Compound & Space group & Method & Result \\
\hline
triclinic CuLi2O8W2 & P-1 & r2SCAN+U & modulus of elasticity in shear 54 GPa; tensile modulus 135 GPa \\
rhombohedral KScSe2 & R-3m & r²SCAN & magnetic moment 0.00 μB per atom \\